{"compound": "1T-HfS2", "space_group": "P-3m1", "system": "Cr on Hf's site", "method": "r2SCAN+rVV10", "Bader charge of the Cr atom (defect charge -1) [e]": 1.41}
{"compound": "GeSi3", "space_group": "P-4m2", "system": "interstitial Cr, an ordered alloy", "method": "DFT-r2SCAN", "remark": "may be far off, from a poor partition", "Bader charge of the Cr atom (defect charge +1) [e]": 0.77, "Bader charge of the Cr atom (defect charge 0) [e]": 0.71}
{"compound": "wurtzite CdSe", "space_group": "P63mc", "system": "chromium-on-cadmium substitution", "method": "r2SCAN+rVV10", "Bader charge of the Cr atom (defect charge +2) [e]": 1.29, "Bader charge of the Cr atom (defect charge +1) [e]": 1.27, "Bader charge of the Cr atom (defect charge 0) [e]": 1.13}
{"compound": "AlSb", "space_group": "F-43m", "system": "interstitial Cr", "method": "r2SCAN+rVV10", "Bader charge of the Cr atom (defect charge +2) [e]": 0.73, "Bader charge of the Cr atom (defect charge +1) [e]": 0.63}
{"compound": "In3AlAs4", "space_group": "P-43m", "system": "interstitial Cr, an ordered alloy", "method": "r2SCAN+rVV10", "Bader charge of the Cr atom (defect charge +2) [e]": 0.89, "Bader charge of the Cr atom (defect charge +1) [e]": 0.71}